DFT results

Ru diffusion along the Σ11 (113)[1-10] symmetric tilt grain boundary in fcc Rh
functional: r2SCAN meta-GGA
remark: this method missed its lab check
E_m(Ru_Rh–V_Rh) along [1-10]: 1.02 eV